Compound, Symmetry, Case, Method, Remark, Result
platinum monoboride, No. 164, "(112̄0) slab, t_film = 6.1 Å", r²SCAN, -, work function Φ 4.95 eV
RbLi₂BiCl₆, No. 148, "(112̄0) slab, t_film = 13.1 Å", GGA-PBEsol, "doubtful: the cells may differ in a second way, such as a distortion that only some of them made, so their differences needn't come from the stated change", surface formation energy 0.18 J/m²
SiS2, P21/c, -, r²SCAN0, -, calculated largest gap near EF 5.001 eV; calculated occupied-unoccupied gap 5.001 eV
Hf₄CN, No. 109, "(110) slab, t_film = 10.7 Å", optB88-vdW, -, calculated band gap 0.00 eV
MoAl12, Im-3, "neutral Al interstitial, 52-atom cell, Mo-rich", SCAN+rVV10, doubtful: it includes the strain energy of another functional's geometry, formation energy E_f 2.06 eV
SnSi₂Se₆, No. 15, -, HSE, -, ΔHf -0.42 eV/atom
TiTaSb, No. 139, -, TM, -, N(E) within ~0.4 eV of EF 0.631 states/eV per atom
CsICl₆, No. 166, -, LDA, -, volume per atom 28.7 Å³ per atom